DFT results

1. Na3BrI2 [Immm], (100) surface, 11.0 Å film: HSE06 calculated lowest direct band-gap energy E_dir 4.240 eV
2. Ag6ZnSn2 [Immm], (110) surface, 11.4 Å film: r2SCAN average DOS within approximately ±0.2 eV of the Fermi level 0.342 states/eV per atom
3. Ta₂W, slab cut parallel to the (110) plane, t_film ≈ 9 Å, surface ∥ parent {611}_cubic, outermost W → Nb: HSE06 average DOS within approximately ±0.2 eV of the Fermi level 0.731 states/eV per atom
4. In₃La₂MgZn₄ [C222], point defect Pb_In (4-fold site), 1 in every 9 substituted: r2SCAN average DOS within approximately ±0.4 eV of the Fermi level 0.341 states/eV per atom
5. Cr3Si-type PtV₃, point defect Nb_V, 1 in every 24 substituted: r2SCAN average DOS within approximately ±0.4 eV of the Fermi level 1.152 states/eV per atom
6. trirutile O₆Ta₂V(100) surface, 4.8 Å thick layer: HSE06 (remark: not the ground state) largest single-site spin moment (m_max) 2.563 μB
7. PdRh₄Ta₅(101) surface [P4/mmm], 5.6 Å thick layer: r2SCAN ⟨d_NN⟩ 2.647 angstrom, film thickness t from the outermost nuclear positions 5.561 angstrom, minimum atomic pair distance r_min 2.594 angstrom
8. Ge₃Ti₂Zn(010) surface [Amm2], 9.1 Å thick layer: r²SCAN+D3(BJ) calculated energy band gap 0.0 eV
9. TiSn4S2Se8 [P3m1], Cl substituting for S (site 2 of 2), 1 in 6: N12 calculated energy gap between occupied and unoccupied states 0.000 eV
10. Bi₃KMg₄ [P4/mmm], neutral point defect Va_Bi (4-fold site), supercell of 32 atoms: DD-r²SCANH net magnetic moment of the simulation cell (spin only) 1 μB, largest single-site spin moment (m_max) 0.018 μB
11. Nb₄RhTa₃(110) surface [P4/mmm], 9.2 Å thick layer: HSE06 average DOS within approximately ±0.2 eV of the Fermi level 0.852 states/eV per atom
12. CrN₂ [P6̄m2]: TM (remark: doubtful: it includes the strain energy of another functional's geometry) E_form -0.4 eV per atom
13. B₄Y [P4/mbm]: r2SCAN average DOS within approximately ±0.4 eV of the Fermi level 0.109 states/eV per atom
14. Ag5PO4Te [P4/nmm], Sb substituting for Te, 1 in 4: r²SCAN+SOC ΔE_sub 0.7 eV
15. Li2NbO3 [C2/m], (010) surface, 8.8 Å film: BEEF-vdW (remark: doubtful: it includes the strain energy of another functional's geometry) surface energy σ 1.5 J/m^2
16. Ge₃Rh₆SiSr [P6̄m2], point defect Sb_Si, 1 in every 6 substituted: r²SCAN+D3(BJ)-ATM ΔE_sub 1.5 eV
17. Au₈In [I4/mmm]: PBEsol atomic volume 17 Å³ per atom
18. ScTe₃, neutral point defect Va_Sc in a sheet, supercell size: 32 atoms, chemical potential limit: Sc-rich: r²SCAN+SOC (remark: doubtful: it includes the strain energy of another functional's geometry) formation energy E_f 4.4 eV
19. CoMgRhSi(110) surface [F4̄3m], 6.2 Å thick layer: PBEsol electron work function 4.3 eV
20. Si₃TaTi₂ [P2/m]: r²SCAN+SOC E_form -0.4 eV per atom
21. Ge₄Ir₂Ni(110) surface [C2/m], 10.1 Å thick layer: r²SCAN+rVV10 (remark: doubtful: it includes the strain energy of another functional's geometry) surface energy σ 1.7 J/m^2
22. Mn₃O₆W [R3], point defect Au_Mn (site 2 of 3), 1 in every 12 substituted: r²SCAN+rVV10 net magnetic moment of the simulation cell (spin only) 16 μB, largest single-site spin moment (m_max) 4.285 μB
23. O₃OsTl(112̄0) surface [R3̄], 10.9 Å thick layer: r2SCAN electron affinity (EA) 4.3 eV
24. Ag₄CoSc₅(110) surface [P4/mmm], 9.2 Å thick layer: PBEsol electron work function 3.6 eV
25. Mn₂SiW(110) surface [Fm3̄m], 8.1 Å thick layer: WC net magnetic moment μ 0.3 μ_B/atom
26. Co₃FePd₂(101̄0) surface [P3̄m1], 9.1 Å thick layer: HSE06 electron work function 4.5 eV
27. GdAl2Si2 [P-3m1], (11-20) surface, 8.3 Å film: PBEsol average DOS within approximately ±0.2 eV of the Fermi level 0.628 states/eV per atom, spin polarization near the Fermi level -13.43 %, largest single-site spin moment (m_max) 6.996 μB
28. Al₁₁CaRh [P1̄], neutral point defect Va_Al (next to 8 Al and 2 Rh), supercell of 26 atoms: HSE06 average DOS within approximately ±0.4 eV of the Fermi level 0.312 states/eV per atom
29. Hg2Zn3SeTe4 [R3m]: r²SCAN+SOC (remark: doubtful: it includes the strain energy of another functional's geometry) E_form -0.4 eV per atom
30. L12 GeNi₃, point defect Pt_Ge, 1 in every 8 substituted: LDA (remark: doubtful: it includes the strain energy of another functional's geometry) ΔE_sub 1.7 eV
31. AsBa₂MgSb(100) surface [Cmc2₁], 7.1 Å thick layer: r²SCAN+rVV10+SOC (remark: doubtful: it includes the strain energy of another functional's geometry) surface energy σ 0.9 J/m^2
32. Mo3Al8 [C2/m]: PET-MAD-S 1.6 (machine-learned potential) E_form -0.4 eV per atom